Computed values

| compound | system | functional | remark | result |
|---|---|---|---|---|
| a free-standing (001) film of 6 cation layers cut from polar orthorhombic (Pca21) Hf0.5Zr0.5O2 | polar axis c, Hf and Zr in alternate planes, 1×2 cell, with 3 × (OH⁻ added on the positive face and H⁺ added on the negative face) per 53 Å² cell | HSE06 on r2SCAN+rVV10 geometries | not checked against measurements; includes the effect of the field from its faces' net charge | excess energy per surface area (mean of both faces, relative to the crystal and free H2O at 0 K) 0.763 J/m²; energy relative to the bulk monoclinic (P21/c) phase and free H2O at 0 K 277.0 meV per cation |
| free-standing (111) slab of polar orthorhombic (Pca21) ZrO2 with 2 cation layers | c as the polar axis, unpassivated | HSE06 on r2SCAN+rVV10 geometries | not checked against measurements; includes the effect of the field from its faces' net charge | excess energy per surface area (mean of both faces, relative to the crystal) 1.131 J/m²; energy relative to the bulk monoclinic (P21/c) phase 870.0 meV per cation |
| a free-standing (001) film of 6 cation layers cut from polar orthorhombic (Pca21) HfO2 | polar axis c, with 2 H2O taken up on each face per 26 Å² cell, faces named by its polarization as cut | PBEsol on r2SCAN+rVV10 geometries | not checked against measurements; the film left that phase as it relaxed, and what it became depends on the search | excess energy per surface area (mean of both faces, relative to the crystal and free H2O at 0 K) -0.316 J/m²; energy relative to the bulk monoclinic (P21/c) phase and free H2O at 0 K -26.1 meV per cation |
| freestanding (001)-oriented brookite (Pbca) TiO2 film 2 cation layers thick | Miller indices referred to a 9.2 × 5.4 × 5.1 Å cell, clean surface | HSE06 on r2SCAN+rVV10 geometries | not checked against measurements; the film left that phase as it relaxed, and what it became depends on the search | excess energy per surface area (mean of both faces, relative to the crystal) 0.502 J/m²; magnitude of the difference between its faces' vacuum levels 0.00 eV |
| substrate-free film of 4 cation layers cut parallel to (0001) from a wurtzite-type GaN crystal (P63mc) | bare, faces named by its polarization as cut | r2SCAN+rVV10 | not checked against measurements; the film left that phase as it relaxed, and what it became depends on the search | excess energy per surface area (mean of both faces, relative to the crystal) 2.679 J/m²; energy relative to the bulk wurtzite (P63mc) phase 734.3 meV per cation; vacuum level at the polarization's positive face minus that at its negative face 0.01 eV |